InGaZnO4 quenched into the amorphous state at 3 K ps⁻¹, H atom (neighbours Ga at 1.62 Å (which has 3 O), Zn at 1.96 Å (4 O); nearest O at 2.50 and 2.75 Å) at an O vacancy holding one H (charge 0; as H on metal; the missing O was bonded to 1 In, 1 Ga and 2 Zn; nearest metals Ga at 2.0 Å, In at 2.1 Å, Zn at 2.1 Å, Ga at 2.9 Å and Zn at 3.3 Å) by r²SCAN (remark: a learned potential made the glass; this form is never the stable one in HSE06) → Ns↑ − Ns↓ in the atom's PAW sphere 0.009 electrons